Calculated properties

formula & system & functional & remark & r(Si-F) at the TS, bond formed [Å] & lower bound on ν‡, the imaginary frequency at the saddle point [cm-1] \\
\hline
4H-SiC(000-1), with one F on each top C atom & etch step F(g) → F (on its neighbour Si), with the surface's C-Si parted (the first reaction of F• near the C-Si back bond of (*Si)3CF), 0.98 nm² cell & r2SCAN+rVV10 & on the hexagonally stacked one of this polytype's two terraces & 3.26 & 81 \\